w-AlN(0001) parallel-plate capacitor (CoAl(110) plates, shorted, V = 0), 8 cation planes thick, CsCl-type CoAl strained to fit the film, abrupt single-domain model, polarized from bottom to top, with one N vacancy in the outermost layer at the top interface, one per 42 Å², neutral cell, planes counted from the interface that the polarization points away from by r2SCAN+rVV10 (remark: not checked against measurements) -> local band energy relative to E$_{F}$ in cation plane 1, with the defect minus without 0.10 eV, local band energy relative to E$_{F}$ in cation plane 2, with the defect minus without 0.09 eV, local band energy relative to E$_{F}$ in cation plane 3, with the defect minus without 0.04 eV, local band energy relative to E$_{F}$ in cation plane 4, with the defect minus without -0.01 eV, local band energy relative to E$_{F}$ in cation plane 5, with the defect minus without -0.06 eV, local band energy relative to E$_{F}$ in cation plane 6, with the defect minus without -0.11 eV
zero-bias MIM junction of FE Hf$_{0.5}$Zr$_{0.5}$O$_{2}$(001) (Pca2_1) with Cu(111) on both sides, 8 cation planes thick, ordered alloy, fcc Cu strained to fit the film, abrupt single-domain model, polarization counted from cubic fluorite, polarized from bottom to top, with one O moved from the film's outermost layer into the electrode at the bottom interface, one per 79 Å², neutral cell, planes counted from the interface that the polarization points away from by r2SCAN+rVV10 (remark: not checked against measurements; the moved atom left the layer that it was put in) -> local band energy relative to E$_{F}$ in cation plane 1, with the defect minus without 0.11 eV, local band energy relative to E$_{F}$ in cation plane 2, with the defect minus without 0.18 eV, local band energy relative to E$_{F}$ in cation plane 3, with the defect minus without 0.15 eV, local band energy relative to E$_{F}$ in cation plane 4, with the defect minus without 0.12 eV, local band energy relative to E$_{F}$ in cation plane 5, with the defect minus without 0.09 eV, local band energy relative to E$_{F}$ in cation plane 6, with the defect minus without 0.06 eV
shorted MIM capacitor with a wurtzite Al$_{0.67}$Sc$_{0.33}$N(0001) dielectric and Pt(111) electrodes, 8 cation planes thick, ordered alloy with zigzag chains of the rarer cation, fcc Pt strained to fit the film, abrupt single-domain model, polarized from bottom to top, with one N vacancy in the outermost layer at the bottom interface, one per 55 Å², neutral cell, planes counted from the interface that the polarization points away from by r2SCAN+rVV10 (remark: not checked against measurements) -> local band energy relative to E$_{F}$ in cation plane 1, with the defect minus without -0.39 eV, local band energy relative to E$_{F}$ in cation plane 2, with the defect minus without -0.17 eV, local band energy relative to E$_{F}$ in cation plane 3, with the defect minus without -0.09 eV, local band energy relative to E$_{F}$ in cation plane 4, with the defect minus without -0.08 eV, local band energy relative to E$_{F}$ in cation plane 5, with the defect minus without -0.07 eV, local band energy relative to E$_{F}$ in cation plane 6, with the defect minus without -0.05 eV
shorted FeCAP made of (001)-oriented Pca21 Hf$_{0.5}$Zr$_{0.5}$O$_{2}$ and (0001)-oriented, zirconium-terminated ZrB$_{2}$ electrodes, 8 cation planes thick, ordered alloy, AlB2-type ZrB2 strained to fit the film, abrupt single-domain model, polarization counted from cubic fluorite, polarized from bottom to top, with one O moved from the film's outermost layer into the electrode at the bottom interface, one per 79 Å², neutral cell, planes counted from the interface that the polarization points away from by r2SCAN+rVV10 (remark: not checked against measurements; the film became distorted at an interface) -> local band energy relative to E$_{F}$ in cation plane 1, with the defect minus without 0.16 eV, local band energy relative to E$_{F}$ in cation plane 2, with the defect minus without 0.06 eV, local band energy relative to E$_{F}$ in cation plane 3, with the defect minus without 0.04 eV, local band energy relative to E$_{F}$ in cation plane 4, with the defect minus without 0.03 eV, local band energy relative to E$_{F}$ in cation plane 5, with the defect minus without 0.01 eV, local band energy relative to E$_{F}$ in cation plane 6, with the defect minus without 0.00 eV
a shorted capacitor of wurtzite AlN (0001) between Al(111) electrodes, 8 cation planes thick, fcc Al strained to fit the film, abrupt single-domain model, polarized from bottom to top, with one N vacancy in the outermost layer at the top interface, one per 58 Å², neutral cell, planes counted from the interface that the polarization points away from by r2SCAN+rVV10 (remark: not checked against measurements; an electrode reconstructed) -> local band energy relative to E$_{F}$ in cation plane 1, with the defect minus without -0.02 eV, local band energy relative to E$_{F}$ in cation plane 2, with the defect minus without -0.04 eV, local band energy relative to E$_{F}$ in cation plane 3, with the defect minus without -0.04 eV, local band energy relative to E$_{F}$ in cation plane 4, with the defect minus without -0.06 eV, local band energy relative to E$_{F}$ in cation plane 5, with the defect minus without -0.08 eV, local band energy relative to E$_{F}$ in cation plane 6, with the defect minus without -0.11 eV
(0001)-oriented wurtzite Al$_{0.67}$Sc$_{0.33}$N between short-circuited titanium-terminated TiN(111) electrodes, 8 cation planes thick, ordered alloy with zigzag chains of the rarer cation, rock-salt TiN strained to fit the film, abrupt single-domain model, polarized from bottom to top, with one N vacancy in the outermost layer at the top interface, one per 55 Å², neutral cell, planes counted from the interface that the polarization points away from by r2SCAN+rVV10 (remark: not checked against measurements; the electrode is strained by up to 5.6%) -> local band energy relative to E$_{F}$ in cation plane 1, with the defect minus without -0.03 eV, local band energy relative to E$_{F}$ in cation plane 2, with the defect minus without -0.09 eV, local band energy relative to E$_{F}$ in cation plane 3, with the defect minus without -0.15 eV, local band energy relative to E$_{F}$ in cation plane 4, with the defect minus without -0.24 eV, local band energy relative to E$_{F}$ in cation plane 5, with the defect minus without -0.34 eV, local band energy relative to E$_{F}$ in cation plane 6, with the defect minus without -0.40 eV
zero-bias MIM junction of FE Hf$_{0.5}$Zr$_{0.5}$O$_{2}$(001) (Pca2_1) with W(110) on both sides, 8 cation planes thick, ordered alloy, bcc W strained to the oxide's in-plane lattice, abrupt single-domain model, P relative to fluorite (cubic), polarization up, one extra H atom between cation planes 5 and 6 from the bottom, 79 Å² per H, neutral, plane index counted from the interface the polarization points away from by r2SCAN+rVV10 (remark: not checked against measurements) -> local band energy relative to E$_{F}$ in cation plane 1, with the defect minus without -0.07 eV, local band energy relative to E$_{F}$ in cation plane 2, with the defect minus without -0.18 eV, local band energy relative to E$_{F}$ in cation plane 3, with the defect minus without -0.27 eV, local band energy relative to E$_{F}$ in cation plane 4, with the defect minus without -0.36 eV, local band energy relative to E$_{F}$ in cation plane 5, with the defect minus without -0.45 eV, local band energy relative to E$_{F}$ in cation plane 6, with the defect minus without -0.37 eV
short-circuited capacitor of orthorhombic Pca2_1 Hf$_{0.5}$Zr$_{0.5}$O$_{2}$(001) with ZrN(001) electrodes, 8 cation planes thick, ordered alloy, rock-salt ZrN strained to fit the film, abrupt single-domain model, polarization counted from cubic fluorite, polarized from bottom to top, with one O moved from the film's outermost layer into the electrode at the bottom interface, one per 53 Å², neutral cell, planes counted from the interface that the polarization points away from by r2SCAN+rVV10 (remark: not checked against measurements; the defect may be spread over several sites) -> local band energy relative to E$_{F}$ in cation plane 1, with the defect minus without 0.12 eV, local band energy relative to E$_{F}$ in cation plane 2, with the defect minus without -0.34 eV, local band energy relative to E$_{F}$ in cation plane 3, with the defect minus without -0.41 eV, local band energy relative to E$_{F}$ in cation plane 4, with the defect minus without -0.28 eV, local band energy relative to E$_{F}$ in cation plane 5, with the defect minus without -0.22 eV, local band energy relative to E$_{F}$ in cation plane 6, with the defect minus without -0.16 eV
a shorted capacitor of polar (Pca21) Hf0.5Zr0.5O2 (111) between Rh(111) electrodes, 6 cation planes thick, ordered alloy, fcc Rh strained to fit the film, abrupt single-domain model, polarization counted from cubic fluorite, polarized from bottom to top, with one O vacancy just above cation plane 1 from the bottom (by its place in the cubic fluorite), on a site that is threefold in the bulk, one per 45 Å², neutral cell, planes counted from the interface that the polarization points away from by r2SCAN+rVV10 (remark: not checked against measurements; the vacancy moved to another sort of site, and these values are for that one) -> local band energy relative to E$_{F}$ in cation plane 1, with the defect minus without -0.08 eV, local band energy relative to E$_{F}$ in cation plane 2, with the defect minus without -0.18 eV, local band energy relative to E$_{F}$ in cation plane 3, with the defect minus without -0.14 eV, local band energy relative to E$_{F}$ in cation plane 4, with the defect minus without -0.09 eV, local band energy relative to E$_{F}$ in cation plane 5, with the defect minus without -0.05 eV, local band energy relative to E$_{F}$ in cation plane 6, with the defect minus without -0.02 eV